DFT results

WC gives a nanosheet of CdHgZn2Cl8 (remark: doubtful: it includes the strain energy of another functional's geometry) an alloy formation energy referenced to the corresponding CdZnCl4 and HgZnCl4 sheets of 0.603 meV/atom.